compound	space group	functional	theoretical density [g/cm³]	mean nearest-neighbour distance [angstrom]	lattice parameter a [angstrom]	cell parameter along the c axis [angstrom]	mean As–neighbor distance (3 nearest neighbors) [angstrom]	mean Nb–neighbor distance (3 nearest neighbors) [angstrom]
NbAg2AsO6	R32, #155	DFT (r2SCAN)	5.497	1.859	5.880	14.51	1.670	1.806